DFT results

Task: estimate the scalar-relativistic Hartree-Fock result for an isolated neutral Fe–Kr atom pair (lowest electronic state found, head-on collision, by centre-of-mass energy) (remark: not checked against measurements).
Answer: turning-point distance for a collision energy of 1000 eV 0.574 Å and turning-point distance for a collision energy of 3000 eV 0.3966 Å

Q: What does HSE06 give for the point defect Li(Ga) in monoclinic Ga2O3 (on the Ga site with 4 O neighbours at a mean 1.84 Å, net spin 1 μB at charge -1 and 0 μB at charge -2, in a metastable form at charge -2) (remark: such barriers missed their lab check, and real ones can be far lower)?
A: The height of the crossing point above the initial-state minimum in the configuration coordinate diagram, electron capture at q = -1 is 0.20 eV and the Eb (Marcus), electron capture, q = -1 is 0.31 eV.

Q: What does HSE06 give for an O vacancy with added N near the interface of amorphous Al2O3 on amorphous In3GaZn2O8 (0.4 Å into the amorphous Al2O3 from interface 1) (remark: one site in one model)?
A: The total spin moment in charge state +2 is 1 Bohr magnetons, the N–O bond length, the shortest bond of the N atom, in charge state +2 is 1.386 Å, the q_IAO(N), charge state +2 is -0.33 e and the largest local magnetic moment by Hirshfeld analysis, on N, charge state +2 is 0.65 Bohr magnetons.

Task: estimate the r2SCAN+rVV10 result for one N2 molecule in organosilicate glass (SiCOH) with 25% of its bridges as Si-CH2-Si (Si32C16O48H32 model) (at one cell's lowest site, centred 3.25 Å from the nearest atom of the undisturbed glass, closest contact N to H 2.98 Å) (remark: not checked against measurements; the glass is a bond-switching model).
Answer: binding energy of the dissolved species in the host (free gas as zero, negative if bound) -0.24 eV and ZPE correction to the solution energy 0.01 eV